First-principles data

[r²SCAN] CrSi (001) surface (P4/nmm), 10.3 Å film: γ_surf = 2.95 J m-2
[LDA] Au5GaSr (100) surface (I-4m2), 7.1 Å film (remark: doubtful: it includes the strain energy of another functional's geometry): γ_surf = 1.27 J m-2
[EAM (force field)] Co7Ni2 (P-31m), (11-20) surface, 8.5 Å film: γ_surf = 3.24 J m-2
[HISS] Ag5Zr3 (110) surface (P4/mmm), 4.7 Å film (remark: doubtful: it includes the strain energy of another functional's geometry): γ_surf = 1.28 J m-2
[HSE06] NaS2Zr (11-20) surface (R-3m), 3.6 Å film (remark: doubtful: it includes the strain energy of another functional's geometry): γ_surf = 0.66 J m-2
[HSE06] AcNaTe2 (11-20) surface (R-3m), 7.1 Å film: γ_surf = 0.62 J m-2
[PBEsol] InGeBr3 (R-3), (10-10) surface, 8.4 Å film: γ_surf = 0.10 J m-2
[MACE-MPA-0 (machine-learned potential)] Co2Ge2ScZn (11-20) surface (P-3m1), 5.9 Å film: γ_surf = 1.48 J m-2
[HSE06] Sc2Se3 (P21/m), (010) surface, 13.3 Å film: γ_surf = 0.69 J m-2
[HSE06] Si6TaV2 (001) surface (C222), 19.2 Å film (remark: doubtful: it includes the strain energy of another functional's geometry): γ_surf = 2.45 J m-2
[HSEsol] SrPd2Ga (P63/mmc), (10-10) surface, 7.5 Å film (remark: doubtful: it includes the strain energy of another functional's geometry): γ_surf = 1.21 J m-2
[r²SCAN] CuNb2Zn3 (10-10) surface (P63/mmc), 8.7 Å film: γ_surf = 1.95 J m-2
[r²SCAN] RaAs2O6 (P-31m), (10-11) surface, 13.9 Å film: γ_surf = 0.52 J m-2
[HSE06] Pb5SSe2Te2 (Immm), (100) surface, 8.8 Å film: γ_surf = 0.19 J m-2
[r²SCAN] KPbBi (P63mc), (10-10) surface, 8.1 Å film: γ_surf = 0.49 J m-2
[HSE12s] Au2SbSn2 (010) surface (Cmc21), 18.8 Å film (remark: doubtful: it includes the strain energy of another functional's geometry): γ_surf = 0.50 J m-2